Simulation summary

| Formula | Symmetry | System | Theory | Remark | Result |
|---|---|---|---|---|---|
| HfZrS3Se | Pm | - | vdW-DF2 | doubtful | CBM effective mass 0.78 m_0 |
| YSc2GaN4 | P1 | Cm configuration, 46% heteroatomic pairs | MACE-MPA-0 (machine-learned potential) | - | E_rel (reference: Cm ordering, 54% unlike pairs) 19.09 meV atom⁻¹ |